DFT results

| Crystal | Space group | Theory | Result |
|---|---|---|---|
| tetragonal HfTiO4 (hafnium titanate) | I-4m2 | PBE | highest phonon frequency at q = 0 for the cell used in the calculation 833.0 cm⁻¹ |
| monoclinic WSeS (tungsten sulfoselenide) | Cm | PBE+D3(BJ) | highest phonon frequency at q = 0 for the cell used in the calculation 411.5 cm⁻¹; formation energy referenced to the R3m phases of WS2 and WSe2 -1.494 meV/atom |
| Li4Ti2SiGeO10 | P-4m2 | MACE-MPA-0 (machine-learned potential) | highest phonon frequency at q = 0 for the cell used in the calculation 874.5 cm⁻¹ |
| HfSi2N4 | Pm | PBEsol | highest phonon frequency at q = 0 for the cell used in the calculation 1012 cm⁻¹ |
| La3AlGa2O9 | P-3m1 | SevenNet-l3i5 (machine-learned potential) | highest phonon frequency at q = 0 for the cell used in the calculation 748.2 cm⁻¹ |
| tetragonal NaNbO3 | P4/mbm | MACE-MPA-0 (machine-learned potential) | highest phonon frequency at q = 0 for the cell used in the calculation 861.6 cm⁻¹ |
| rhombohedral Tl3AsSe3 (thallium arsenic selenide) | R3m | r²SCAN | highest phonon frequency at q = 0 for the cell used in the calculation 242.7 cm⁻¹ |
| rock-salt lead selenide | - | PBE | highest phonon frequency at q = 0 for the cell used in the calculation 96.20 cm⁻¹ |